Hf<sub>2</sub>Zr<sub>6</sub>CN<sub>7</sub> (space group P-1, no. 2), scandium incorporated on the zirconium sublattice (site 3 of 3), 1 in every 12 substituted
functional: r2SCAN
density of states within about 0.4 eV of the Fermi level: 0.284 states/eV per atom

CsRbAgSb (space group P21/m), neutral Ag interstitial, 32-atom cell
functional: PBEsol+D3
remark: doubtful: the cell, or its vacuum, may be too small for this result
calculated widest gap near the Fermi level: 0.857 eV

InGaN<sub>2</sub>, (100) slab, ~8 Å slab cut parallel to {11-20} of the hexagonal parent structure, with Al occupying the outermost In sites
functional: HISS
calculated band gap: 2.81 eV

Ca<sub>8</sub>Pt<sub>5</sub>Au (space group I-4, no. 82), neutral calcium vacancy defect (site 1 of 2), 28-atom simulation cell
functional: HSE06
density of states within about 0.4 eV of the Fermi level: 0.302 states/eV per atom

L12 TiAl<sub>3</sub> (space group Pm-3m, no. 221), lead incorporated on the titanium sublattice, with 12.5% lead
functional: r2SCAN+SOC
density of states within about 0.4 eV of the Fermi level: 0.516 states/eV per atom

(100) Ba<sub>2</sub>MnO<sub>4</sub> surface (space group I4/mmm, no. 139), film 9.8 angstroms in thickness
functional: r2SCAN+rVV10
remark: not the ground state
surface energy: 1.25 J/m²

SrBi<sub>2</sub>S<sub>4</sub> (space group Cmcm, no. 63), arsenic incorporated on the sulfur sublattice (next to 4 Bi), 1 in every 16 substituted
functional: r2SCAN+D3(BJ)-ATM
remark: doubtful: differences from other cells or methods may come from unequal k-meshes, smearings or other settings
largest spin moment on one atom: 0.572 μB

RuInI<sub>6</sub> (space group C2, no. 5), 2D sheet, layer count 1
functional: BEEF-vdW
work function: 5.80 eV